Simulation summary

CCHCHCHCH(C)O adsorbed on Ru(10-15) was studied in optB88-vdW//rev-vdW-DF2 (remark: the same calculation in rev-vdW-DF2 missed its lab check), where its E_form (ref. CH4(g), H2O(g), H2(g)) equals 5.00 eV. Within hybrid DFT (HSE06), nitrogen incorporated in place of oxygen in the amorphous InGaZnO4 network (O position with first-shell In at 2.05, 2.06, 2.12 Å in the undefected host, EF at the CB minimum, (1/2)N2 and (1/2)O2 as energy references) (remark: a learned potential made the glass; not checked against measurements, and a related check on crystals missed; one site in one model) is found to have a formation energy in charge state -1 of 4.02 eV. Within RPBE//rev-vdW-DF2, COOH_ads on molybdenum (321) (remark: the same calculation in rev-vdW-DF2 missed its lab check) is found to have an E_form (ref. H2O(g), CH4(g), H2(g)) of 1.22 eV. Within optB88-vdW//rev-vdW-DF2, CHCHO_ads on iridium (211) (remark: the same calculation in rev-vdW-DF2 missed its lab check) is found to have an E_form (ref. CH4(g), H2O(g), H2(g)) of 1.50 eV. Within RPBE//rev-vdW-DF2, OH adsorbed on Rh(111) precovered with 9.9 CO per nm² (1.01 nm² cell) (remark: the same calculation in rev-vdW-DF2 missed its lab check on clean surfaces) is found to have a reaction energy of formation from gaseous H2O and gaseous H2 of 1.01 eV and a change in adsorption energy relative to the clean surface (positive = weaker binding) of 0.48 eV.